In7Ge2P7 (R3m) was studied in HSE, where its calculated minimum direct band gap equals 0.23 eV.
tetragonal VTi2HfCN3 (P4/mmm, tetragonal) was studied in r²SCAN, where its magnetic moment equals 0.00 Bohr magnetons per atom.
trigonal Na5B6C6 (P-31m, trigonal) (spin-orbit: if heavy) was studied in anisotropic Eliashberg theory in r2SCAN, where its superconducting transition temperature from anisotropic Eliashberg theory in r2SCAN, including any correction for spin-orbit coupling equals 77.3 K.
trigonal Nb2CaO6 (P-3, trigonal) was studied in r²SCAN, where its ρ equals 4.46 g/cc and its cohesive energy Ec equals 6.63 eV per atom. Measurements on Nb2CaO6 (Pbcn) find a density of 4.72 g/cm³.
MgCr2O4 (Fd-3m) (temperature: 300) was studied in Boltzmann equation in r2SCAN, where its mean relative phonon linewidth at 300 K (BTE, r2SCAN) equals 0.46 % and its coherence fraction κC/(κP + κC) at 300 K from r2SCAN BTE calculations equals 1.40 %.
monoclinic Al2Mn5VSi10 (P2, monoclinic) was studied in r²SCAN, where its max. atomic moment equals 1.51 μB, its μ0M equals 0.00 T, its absolute value of the spin polarization at EF equals 0.00 % and its energy change from FM to the most stable non-FM ordering equals -32 meV per magnetic atom.
tetragonal B2AsP (P-4m2, tetragonal) was studied in HSE, where its calculated minimum direct band gap equals 1.99 eV, its calculated band gap with SOC equals 1.74 eV, its ρ equals 4.22 g/cc and its energy relative to competing phases equals 27 meV per atom.
SiP (P63/mmc) was studied in TASK, where its calculated min. direct gap minus Eg (TASK mGGA) equals 1.35 eV.